First-principles data

With r2SCAN, we obtain for L12 AlCu3(110) surface (top layer a half-occupied layer of CuAl, then 2 Cu) a vacuum work function of 4.6 eV.
Calculations on ZrScN2(001) surface [P4/mmm] (top layer ZrN, then ScN) with r2SCAN yield a vacuum work function of 1.8 eV.
Calculations on the (10-11) surface of Mg2Ga [P-62c] (ending in Mg over Mg and Ga) with r2SCAN yield a vacuum work function of 3.7 eV.
With r2SCAN, we obtain for Rh2Mg5(10-11) surface [P63/mmc] (top layer Mg, then Mg and 2 Rh) a vacuum work function of 3.5 eV.
With r2SCAN+rVV10, we obtain for FeBa12Si3S20(012) surface [Pm] (top layer Ba, then Ba and S) a vacuum work function of 4.2 eV.
Calculations on rhombohedral B13C2(10-14) surface (top layer 3 B, then 3 B and C) with r2SCAN yield a vacuum work function of 4.7 eV.
With r2SCAN, we obtain for the (010) surface of RhBi2 [P21/c] (ending in Bi over Rh) a vacuum work function of 4.3 eV.
Calculations on C14 Laves phase Fe2Nb(0001) surface (top layer Nb, then Fe) with r2SCAN yield a vacuum work function of 4.1 eV.